DFT results

Na2SrBe2F8 in R-3m by r²SCAN -> volume per atom 11.4 Å³ per atom
orthorhombic Pd<sub>5</sub>Au<sub>6</sub>In in Cmmm by r²SCAN -> volume per atom 16.6 Å³ per atom
TaCrSi in P-62m by r²SCAN -> volume per atom 13.7 Å³ per atom
Cs2HgGaI3 in Immm by r²SCAN+rVV10 -> volume per atom 43.8 Å³ per atom